Computed values

Crystal	Symmetry	Method	Result
lanthanum copper oxide LaCuO3	Ama2	DFT (r2SCAN)	computed band gap E_g 1.25 eV
rubidium potassium sulfide Rb3KS2	P-4m2	WC	E_form -1.06 eV/atom
Ti2CO	R3m	DFT (PBEsol)	Debye temperature from elastic constants 830.4 K
Mg2PbSiP4	I-4	DFT (PBEsol)	average volume per atom 23.4 Å³ per atom